With DFT-HSE06, we obtain for monoclinic BiAsTeS2 [P2_1/c, no. 14] a calculated least direct gap of 1.80 eV.
With DFT-r2SCAN, we obtain for orthorhombic GdPtIn [Pnma, no. 62] a calculated band gap of 0.00 eV.